{"formula": "Li3Au4", "sg": "R-3", "xc": "r²SCAN", "formation energy [eV/atom]": -0.5}
{"formula": "YTa2O5N", "sg": "Pnma", "xc": "r²SCAN", "formation energy [eV/atom]": -3.0}
{"formula": "tetragonal Ti4Pt2C3", "sg": "#123", "xc": "r²SCAN", "formation energy [eV/atom]": -0.9}
{"formula": "rhombohedral Ru3Rh", "sg": "#166", "xc": "r²SCAN", "formation energy [eV/atom]": 0.0}